PtCs₂I₄Cl₂ (space group C2/m, No. 12) by HSE -> calculated E_g^dir 1.59 eV
IrTiInO₅ (space group Cc, No. 9) by r²SCAN+U -> calculated E_g^dir 1.70 eV